Computed values

A surface Ti atom (bonded to 7 Si, and to O of the adsorbate; level with the adsorbate-free surface's top heavy atom) beside reacted O3 (split into 3 × O (on Si and Ti)) on bare C54-TiSi2(001) (coverage 0.64 per nm²) was studied in PBEsol ΔSCF on r2SCAN+rVV10 geometries (remark: its lab check passed, but had no case like this; the thin slab distorts; the surface is metastable, as it has a lower form; other products may be lower), where its ΔE_B(Ti 2p3/2) relative to the substrate line equals 0.85 eV.
A Ti atom (in C6H15O3Ti; bonded to 3 O, and to 2 O of the surface) of the adsorbed product of the step O-Ti(OiPr)3* + H2O → O-Ti(OH)(OiPr)2* + iPrOH (earlier: Ti(OiPr)4 binds at O-H and loses OiPr as iPrOH) on hydroxylated anatase TiO₂(001) surface (4.7 terminal OH/nm²) (coverage 0.78 per nm²) was studied in HSE06 ΔSCF on r2SCAN+rVV10 geometries (remark: not checked against measurements; the real surface's full reconstruction is left out; the product may have lower forms; less sure for a transition metal in a compound), where its core-level Ti 2p3/2 binding-energy shift (relative to Ti bonded to 4 O in gaseous Ti(OiPr)4) equals 0.76 eV.
A surface Ti atom (bonded to 3 O, and to O of the adsorbate; 0.6 Å above the adsorbate-free surface's top heavy atom) beside adsorbed atomic O on O/TiN(111) (1 ML in bulk-continuation N sites, 1/3 of the O present as OH) (coverage 1.08 per nm²) was studied in RPBE ΔSCF on r2SCAN+rVV10 geometries (remark: its lab check passed, but had no case like this; an idealized termination; a bond of the surface opens), where its ΔE_B(Ti 2p3/2) relative to the substrate line equals 1.23 eV.
Within RPBE ΔSCF on r2SCAN+rVV10 geometries, a Ti atom (in Cl3Ti; bonded to 3 Cl, and to 2 O and Ru of the surface) of reacted TiCl4 (split into Cl3Ti (on O and Ru) and Cl (on Ru)) on O(2×2)/Ru(0001) surface with hcp-site O at 1/4 ML coverage (coverage 0.99 per nm²) (remark: not checked against measurements; other products may be lower; less sure for a transition metal in a compound) is found to have a work-function-corrected Ti 2p3/2 binding energy shift vs. Ti with 4 bonded Cl neighbours in TiCl₄ vapour (Φ of the adsorbate-free surface added) of -4.12 eV.
Within RPBE ΔSCF on r2SCAN+rVV10 geometries, a Ti atom (in I3Ti; bonded to 3 I, and to 2 Ru and 2 Al of the surface) of reacted TiI4 (split into I3Ti (on Al and Ru) and I (on Al and Ru)) on RuAl(110) (clean surface) (coverage 1.00 per nm²) (remark: not checked against measurements; other products may be lower; less sure for a transition metal in a compound) is found to have a core-level Ti 2p3/2 binding-energy shift (relative to Ti bonded to 4 I in gaseous titanium tetraiodide, after adding the adsorbate-free surface's work function) of -3.69 eV.
Within r2SCAN ΔSCF on r2SCAN+rVV10 geometries, a Ti atom (in C6H23HfN6Ti; bonded to 5 N) of the adsorbed product of the step Hf-N-H* + Ti(NMe2)4 → Hf-N-Ti(NMe2)3* + HNMe2 (earlier: HfCl4 binds at N-H and loses Cl as HCl, then NH3 replaces the grafted group's Cl with NH2, releasing HCl (three times)) on β-Si₃N₄ (0001) with surface densities of 6.0 nm⁻² for NH₂ and 6.0 nm⁻² for NH (coverage 0.67 per nm²) (remark: not checked against measurements; the product may have lower forms; less sure for a transition metal in a compound) is found to have a core-level Ti 2p3/2 binding-energy shift (relative to Ti bonded to 4 N in gaseous Ti(NMe2)4) of -1.51 eV, an initial-state part of the Ti 2p3/2 shift (relative to Ti bonded to 4 N in gaseous Ti(NMe2)4) of -0.59 eV and a final-state (screening) part of the Ti 2p3/2 shift (relative to Ti bonded to 4 N in gaseous Ti(NMe2)4) of -0.92 eV.
Within HSE06 ΔSCF on r2SCAN+rVV10 geometries, a Ti atom (bonded to 4 Cl, and to 3 O of the surface) of intact adsorbed TiCl4 on pristine α-Al₂O₃(0001) (coverage 0.73 per nm²) (remark: not checked against measurements; partly dissociated, with a bond stretched by over 18%; less sure, as electrons probably drifted into a level that the hole pulls down; less sure for a transition metal in a compound) is found to have a shift in Ti 2p3/2 core ionisation energy relative to titanium attached to 4 Cl in TiCl₄ gas of -1.23 eV.